Computed values

Formula	Space group	System	Theory	Remark	Workfunction [eV]	lab value
PdNiZnIn	F-43m, no. 216	(110) surface, slab thickness = 8.7 Å	DFT (LDA)	-	4.73	-
Cr2Co	I4/mmm, no. 139	(001) surface, slab thickness = 11.1 Å	r²SCAN-L	-	5.03	-
Be2Re	-	(10-10) film, ~11 Å thick	DFT (LDA)	-	4.82	-
MoSi2	Pnma	(001) surface, 8.4 Å film	TASK	-	3.22	MoSi2 (I4/mmm): work function = 4.5 eV
Ti2CoPd	P4/mmm	(110) surface, 5.9 Å film	DFT (PBEsol)	-	4.09	-
HfTi2Al2	-	(100) film, ~7 Å thick, indexed on the ordered crystal's axes, outermost Al replaced by Ga	DFT (r2SCAN)	-	3.98	-
Au3Ag4In2	C2/m, no. 12	(100) surface, slab thickness = 8.8 Å	DFT (LDA)	-	4.37	-
TaNbSi	Fmmm, no. 69	(110) surface, slab thickness = 8.8 Å	DFT (r2SCAN)	-	3.92	-
Y2Pt2Bi	P4/mbm	(100) surface, 15.8 Å film	r²SCAN+SOC	-	3.29	-
SrCaNi3	P3m1, no. 156	(11-20) surface, slab thickness = 8.0 Å	WC	-	2.29	-
Ta6V7	R-3m	(10-11) surface, 8.5 Å film	hybrid DFT (HSE06)	-	4.03	-
BaNiGe2	R-3m, no. 166	(11-20) surface, slab thickness = 8.1 Å	DFT (r2SCAN)	-	3.05	-
BaPdGe3	-	(100) film, ~9 Å thick, outermost Pd replaced by Rh	hybrid DFT (HSE06)	-	3.70	-
LaPd2Ga2	P4/nmm, no. 129	(100) surface, slab thickness = 4.4 Å	OFR2	-	3.93	-
AgGa4Al3	C2/m, no. 12	(010) surface, slab thickness = 5.8 Å	DFT (PBEsol)	doubtful: the cells may differ in a second way, such as a distortion that only some of them made, so their differences needn't come from the stated change	4.30	-
LaSb	P4/mmm, no. 123	(110) surface, slab thickness = 11.7 Å	DFT (PBEsol)	doubtful	3.55	-
LaZrSi	P4/nmm, no. 129	(100) surface, slab thickness = 6.4 Å	hybrid DFT (HSE06)	-	3.40	-
Y3Cu2	Cmmm, no. 65	(100) surface, slab thickness = 4.4 Å	DFT (LDA)	-	3.25	-
WSnS3Te	Imm2, no. 44	(110) surface, slab thickness = 10.5 Å	DFT (PBEsol)	-	5.12	-
PtPd8Sn2	-	(001) film, ~12 Å thick, indexed on the ordered crystal's axes, outermost Pd replaced by Au	hybrid DFT (HSE06)	-	4.69	-
TiWMoAl	F-43m	(110) surface, 6.6 Å film	DFT (r2SCAN)	-	4.55	-
La2AgSi	P21/m, no. 11	(010) surface, slab thickness = 8.8 Å	hybrid DFT (HSE06)	-	2.79	-
Y2Au2Bi	P4/mbm, no. 127	(100) surface, slab thickness = 11.8 Å	r²SCAN+D3(BJ)	-	3.60	-
PtNb2S6	-	neutral vacant niobium site in a sheet, supercell size: 27 atoms	HSE03	-	5.18	-